Simulation summary

Calculations on LaIrSbO6 (space group P312) with r²SCAN yield a density of states within about 0.2 eV of the Fermi energy of 0.448 states/eV per atom, a near-EF spin polarization of -98.22 % and a largest atomic spin magnetic moment of 0.539 Bohr magnetons.